First-principles data

BiI (P-1), neutral Bi vacancy (site 4 of 4), 32-atom cell, Bi-rich; MACE-MPA-0+D3(BJ) (machine-learned potential); formation energy: 0.79 eV